Task: estimate the r2SCAN, from the optical spectrum result for A15 Nb3Pt (wavelength: 633, thickness: 10).
Answer: plasma frequency of the conduction electrons 2.81 eV

Task: estimate the r2SCAN, from the optical spectrum result for indium niobium molybdenum sulfide (In2NbMoS4) (Pmm2) (wavelength: 633, thickness: 10).
Answer: plasma frequency of the conduction electrons 4.61 eV

Task: estimate the r2SCAN, from the optical spectrum result for ScNbOs2 intermetallic (Fm-3m) (wavelength: 633, thickness: 10).
Answer: plasma frequency of the conduction electrons 3.15 eV

Q: What does r2SCAN, from the optical spectrum give for Th3C2As (P-3m1)?
A: The plasma frequency of the conduction electrons is 3.06 eV.